First-principles data

- monoclinic (P21/c) Hf0.5Zr0.5O2 with Y on 6.25% of the cation sites, Ge on 3.12% of the cation sites and compensating vacancies on 1.56% of the O sites, stress-free, one quasi-random Zr15Hf14Y2GeO63 cell: r2SCAN+rVV10 mean Z* of Y 3.93 e, mean Z* of Hf 5.13 e, mean Z* of Zr 5.23 e, mean Z* of Ge 3.99 e, mean Z* of O -2.57 e
- bare amorphous InGaZnO4, reaction Ta(NMe2)5 → Ta(NMe2)4* + NMe2* (dissociative adsorption), 1.16 nm² cell: r2SCAN+rVV10 (remark: not checked against measurements; one patch of a glass that a learned potential made) adsorption energy prior to reaction, negative for binding -2.94 eV
- amorphous Ga-Zn oxide (Ga:Zn = 1:1), Zn atom (neighbours O at 1.89, 1.93, 1.97 and 2.03 Å; nearest metal Zn at 2.96 Å; 5.11 Å from the defect) at an O vacancy holding one H (charge 0; as H on metal; the missing O was bonded to 2 Ga and 1 Zn; nearest metals Ga at 1.9 Å, Ga at 1.9 Å, Zn at 2.0 Å, Ga at 3.6 Å and Ga at 3.6 Å): LAK on r2SCAN geometries (remark: a learned potential made the glass; it may ionize in a larger cell; this form is never the stable one in HSE06) s-channel spin population in the atom's projector augmented-wave sphere 0.003 electrons, p contribution to the atom's net spin in its projector augmented-wave (PAW) sphere 0.004 electrons, spin-up minus spin-down d occupation in the atom's PAW sphere 0.004 electrons
- wurtzite GaN in P63mc, Au on Ga's site, net spin 2 μB at charge 0 and 1 μB at charge -1: DD-r2SCAN (0/-) charge transition level above the VBM 1.78 eV, (0/-) charge transition level below the CBM 1.91 eV